{"formula": "ordered In₀.₇₅Ga₀.₂₅Se", "sg": "Cm", "xc": "r2SCAN+D3(BJ)", "directional harmonic mean hole mass ⟨1/mh*⟩⁻¹ [m0]": 0.246}